With DFT (r2SCAN), we obtain for Nb$_{3}$Cu$_{2}$Tl$_{2}$ (P4/nmm) a volume of 19 Å^3/atom.
With DFT (r2SCAN), we obtain for Y2Co9Si (Immm) a volume of 14 Å^3/atom.
With r2SCAN+rVV10, we obtain for HfZrO4 (P-1) a volume of 12 Å^3/atom.
With DFT-PBEsol, we obtain for TmV17B36 (P6/mmm) a volume of 8 Å^3/atom.
Calculations on Ac$_{4}$Mg$_{3}$Ir$_{2}$ (P2/m) with r2SCAN+rVV10 yield a volume of 33 Å^3/atom.
With DFT (r2SCAN), we obtain for TlScGeS$_{4}$ (P2$_{1}$) a volume of 24 Å^3/atom.
With DFT-PBEsol, we obtain for Ti23Te10 (C2/m) a volume of 19 Å^3/atom.
Calculations on Y$_{7}$HfN$_{8}$ (Fm$\bar{3}$m) with DFT (r2SCAN) yield a volume of 14 Å^3/atom.